Calculated properties

Al8Si (I4/mmm), Cd substituting for Al (next to 10 Al and 2 Si), 1 in 64; DFT-r2SCAN; substitution energy 0.82 eV
La3Cu3Bi4 (I-43d, cubic), substitutional As on the Bi site (AsBi), 1 in 16; DFT-HSE06; substitution energy -0.30 eV